Computed values

formula  symmetry  system  experiment  method  remark  result
RuIn3  P42/mnm  +1.5% isotropic strain within the (110) plane  -  B3PW91  -  computed electronic band gap 0.95 eV
Fe4CoSe8  C2/m  -  -  hybrid DFT (HSE06)  -  DOS near EF (about ±0.4 eV) 0.271 states/eV per atom; spin polarization around the Fermi energy 96.01 %; highest spin moment of any atom 3.490 μB
BeCdHgS3  P3m1  -  -  DFT (PBEsol)  doubtful  mean electronic dielectric constant ε∞ 7.401; isotropically averaged refractive index n(λ → ∞) 2.720
BaTaO3  Pm-3m  -  -  DFT (r2SCAN)  -  lattice parameter along the a axis 4.096 Å; ρ 8.851 g cm⁻³; avg. NN distance rNN 2.218 Å
MoWB  P4/mbm  -  -  BLYP  -  DOS near EF (about ±0.4 eV) 0.631 states/eV per atom
chalcopyrite copper indium telluride  -  -  formation enthalpy -107.1 kJ/mol  PBEsol+D3(BJ)  doubtful: it includes the strain energy of another functional's geometry  enthalpy of formation -0.12 eV per atom
B19 WIr  -  under uniaxial strain of +1.2% in the [001] direction  -  DFT (r2SCAN)  -  DOS near EF (about ±0.2 eV) 0.622 states/eV per atom; E_strained − E_unstrained 3.391 meV per atom; tension-positive uniaxial stress 5.927 GPa
Ta7Mo  C2/m  -  -  EAM (force field)  -  volume per atom 17.7 Å^3/atom
CoRuAs2  P21/m  -  -  PET-OMat-S (machine-learned potential)  -  B0 159 GPa
LiAg2BiCl6  R3  -  -  DFT (r2SCAN)  -  computed electronic band gap 3.41 eV
In3GaAl2As6  Cm  +1.2% isotropic strain within the (001) plane  -  DFT (PBEsol)  -  computed min. direct gap 0.298 eV
C2H6Cl5TaS  Cmc21  -  -  rVV10  -  volume per atom 16.8 Å^3/atom
ordered Cu5Al0.5In0.5  P-62m  -  -  PET-OMat-S (machine-learned potential)  -  volume per atom 12.9 Å^3/atom
Mg7Se6Te  R3m  -  -  DFT (r2SCAN)  -  enthalpy of formation -1.40 eV per atom
ZrAgGe2  P4/nmm  -  -  MS-B86bl  doubtful  DOS near EF (about ±0.2 eV) 0.456 states/eV per atom
TiVMo2O6  R3  -  -  DFT (r2SCAN)  doubtful: the run may have ended in a false, metastable or unconverged electronic or spin state  DOS near EF (about ±0.2 eV) 0.314 states/eV per atom; spin polarization around the Fermi energy -28.68 %; highest spin moment of any atom 1.643 μB
Cu3SbSe4  Amm2  -  -  DFT (PBEsol)  -  DOS near EF (about ±0.4 eV) 0.507 states/eV per atom; total-energy difference E − E(ordered I-42m) 29.48 meV per atom
Ti6Sb2O  C2/m  -  -  SevenNet-0 (machine-learned potential)  -  enthalpy of formation -0.84 eV per atom
MoPt2S4Te2  C2/m  -  -  DFT (PBEsol)  doubtful: it relaxed to a cell whose proportions differ from the given one's by over 8%  magnetic moment 0.13 μB/atom
Fe2AlB2 MAB phase  -  [100]–[001] shear strain: +1.8%  -  PBEsol+DMFT  -  max. long-lived d moment (PM state) 0.674 μB; maximum equal-time d-shell moment 1.768 μB; QP mass enhancement 2.148
SrGe2I6  C2/m  -2% isotropic strain within the (001) plane  -  r2SCAN+rVV10  -  me* 0.45 mₑ
alpha-tantalum hemicarbide  -  -3% isotropic strain within the (10-10) plane  -  v2-sregTM  doubtful  average Fermi velocity 4.252 10⁵ m/s
PtNi2Si4  R-3m  -  -  hybrid DFT (HSE06)  -  frequency of the lowest Γ-point optical mode (negative values denote imaginary frequencies) 72.55 cm^-1
zircon-type hafnium silicate  -  +1.5% axial strain along [110] at fixed cross-section  -  DFT (PBEsol)  doubtful  me* 1.64 mₑ